Calculated properties

According to DFT-r2SCAN, In$_{4}$Au$_{2}$Nd [Pnma, #62] has a CIELAB lightness of 84, a CIELAB red-green coordinate a* of 0.00, a yellowness (b*) of -2 and a C* value in CIELAB color space of 2.
According to r²SCAN+rVV10, Y6Sn2AsTe3 [C2/m] has a CIELAB lightness of 66, a CIELAB red-green coordinate a* of 1, a yellowness (b*) of 2 and a C* value in CIELAB color space of 2.
At the DFT-r2SCAN level, Y2Ag2Al [Immm] shows a CIELAB lightness of 82, a CIELAB red-green coordinate a* of 3, a yellowness (b*) of 11 and a C* value in CIELAB color space of 12.
According to DFT-r2SCAN, InAu$_{4}$Pd [C2/m, #12] has a CIELAB lightness of 81, a CIELAB red-green coordinate a* of 5, a yellowness (b*) of 5 and a C* value in CIELAB color space of 7.
At the r²SCAN+rVV10 level, Ba2Y3Se6 [C2/m] shows a CIELAB lightness of 46, a CIELAB red-green coordinate a* of 0.00, a yellowness (b*) of -9 and a C* value in CIELAB color space of 9.
At the DFT-r2SCAN level, aluminium [R$\bar{3}$m, #166] shows a CIELAB lightness of 97, a CIELAB red-green coordinate a* of 0.00, a yellowness (b*) of 0.00 and a C* value in CIELAB color space of 0.00.
At the DFT-r2SCAN level, Al$_{5}$ZnNi$_{4}$ [P4/mmm, #123] shows a CIELAB lightness of 81, a CIELAB red-green coordinate a* of 2, a yellowness (b*) of 10 and a C* value in CIELAB color space of 10.
According to DFT-r2SCAN, Y2Ir3PdSi4 [P-4m2] has a CIELAB lightness of 77, a CIELAB red-green coordinate a* of 0.00, a yellowness (b*) of 11 and a C* value in CIELAB color space of 11.
At the DFT-r2SCAN level, Cu$_{5}$Sr [F$\bar{4}$3m, #216] shows a CIELAB lightness of 80, a CIELAB red-green coordinate a* of 0.00, a yellowness (b*) of 1 and a C* value in CIELAB color space of 1.
At the DFT-r2SCAN level, Ni$_{6}$La$_{12}$P [Im$\bar{3}$, #204] shows a CIELAB lightness of 78, a CIELAB red-green coordinate a* of 2, a yellowness (b*) of 2 and a C* value in CIELAB color space of 3.
According to DFT-r2SCAN, Y2NiRhB2N2 [P-4m2] has a CIELAB lightness of 66, a CIELAB red-green coordinate a* of 7, a yellowness (b*) of 2 and a C* value in CIELAB color space of 7.
At the DFT-r2SCAN level, La4CuAu3 [Pmm2] shows a CIELAB lightness of 81, a CIELAB red-green coordinate a* of 0.00, a yellowness (b*) of 18 and a C* value in CIELAB color space of 18.
At the DFT-r2SCAN level, AlIr$_{2}$Fe$_{4}$Si [P$\bar{4}$m2, #115] shows a CIELAB lightness of 82, a CIELAB red-green coordinate a* of -2, a yellowness (b*) of 12 and a C* value in CIELAB color space of 12.
According to DFT-r2SCAN, GaMgScY [F$\bar{4}$3m, #216] has a CIELAB lightness of 79, a CIELAB red-green coordinate a* of 2, a yellowness (b*) of 1 and a C* value in CIELAB color space of 2.
At the DFT-r2SCAN level, Al$_{2}$La$_{2}$Ge$_{3}$ [C2/m, #12] shows a CIELAB lightness of 74, a CIELAB red-green coordinate a* of 1, a yellowness (b*) of -2 and a C* value in CIELAB color space of 2.
At the DFT-r2SCAN level, Ni$_{4}$Ca$_{3}$Ge$_{2}$ [C2/m, #12] shows a CIELAB lightness of 75, a CIELAB red-green coordinate a* of 5, a yellowness (b*) of -2 and a C* value in CIELAB color space of 5.
According to DFT-r2SCAN, AlGa$_{4}$La [Cmcm, #63] has a CIELAB lightness of 88, a CIELAB red-green coordinate a* of 0.00, a yellowness (b*) of 4 and a C* value in CIELAB color space of 4.
According to r²SCAN+rVV10, MgLa$_{2}$As$_{2}$ [P4/mbm, #127] has a CIELAB lightness of 72, a CIELAB red-green coordinate a* of 2, a yellowness (b*) of 7 and a C* value in CIELAB color space of 7.
According to DFT-r2SCAN, In$_{2}$Ni [Fddd, #70] has a CIELAB lightness of 78, a CIELAB red-green coordinate a* of 0.00, a yellowness (b*) of -6 and a C* value in CIELAB color space of 6.
At the DFT-r2SCAN level, PdLaP [I4$_{1}$md, #109] shows a CIELAB lightness of 72, a CIELAB red-green coordinate a* of -2, a yellowness (b*) of 4 and a C* value in CIELAB color space of 5.
According to DFT-r2SCAN, Cu$_{6}$Ni$_{6}$Ca [Immm, #71] has a CIELAB lightness of 80, a CIELAB red-green coordinate a* of 0.00, a yellowness (b*) of 4 and a C* value in CIELAB color space of 4.
At the DFT-r2SCAN level, Y2Ru2In [P4/mbm] shows a CIELAB lightness of 80, a CIELAB red-green coordinate a* of 1, a yellowness (b*) of 1 and a C* value in CIELAB color space of 2.
At the DFT-r2SCAN level, Al$_{12}$Au$_{7}$Ca$_{2}$ [P$\bar{3}$, #147] shows a CIELAB lightness of 80, a CIELAB red-green coordinate a* of 4, a yellowness (b*) of 0.00 and a C* value in CIELAB color space of 4.
At the DFT-r2SCAN level, AlPt$_{2}$La [Pnma, #62] shows a CIELAB lightness of 79, a CIELAB red-green coordinate a* of 1, a yellowness (b*) of 3 and a C* value in CIELAB color space of 3.